DFT results

- Cs2GeSe3 in #12: G₀W₀@r2SCAN (with r2SCAN's spin-orbit coupling added) smallest direct bandgap in single-shot GW (G₀W₀) with spin–orbit effects 3.68 eV, calculated G0W0+SOC direct–fundamental gap difference 0.11 eV
- Sr3InAs3 in #8: r2SCAN meta-GGA net magnetization 0.0 μB per atom
- LiYSe2 in #166: r2SCAN+rVV10 (remark: without LO-TO splitting) ω_max(Γ) 275 cm⁻¹
- SrTl3 in Pm-3m: DFT (PBEsol) net magnetization 0.0 μB per atom
- LiInI in #139: r2SCAN+rVV10 net magnetization 0.0 μB per atom
- RbZn2AsTe in #156: HSE06 hybrid DFT calculated bandgap 1.3 eV
- post-perovskite Al2O3: the Bethe-Salpeter equation (on r2SCAN's bands, from G0W0's gap) calculated optical gap (first bright exciton, based on the G₀W₀ band gap) 7.45 eV
- BaTeO3 in #40: r2SCAN meta-GGA conduction-band effective mass 1.28 mₑ
- Li4ZnSi2 in #166: DFT-LDA enthalpy of formation -0.3 eV/atom
- BeIn2Si4As8 in #82: r2SCAN+rVV10 cell volume per atom 22 A^3/atom
- CsZnSb in #194: r2SCAN+rVV10 net magnetization 0.0 μB per atom
- Na3LiBe2F8 in C2/c: PBEsol, of the electrons alone, at long wavelengths RI 1.385, n_max − n_min 0.001